{"compound": "NiAg4O", "space_group": "R3m", "method": "r2SCAN", "site magnetic moment (max.) [Bohr magnetons]": 1.22, "saturation magnetization [T]": 0.00, "absolute DOS spin polarization at E_F [%]": 0.00, "energetic preference for ferromagnetism over the lowest-lying alternative ordering [meV per magnetic atom]": -12}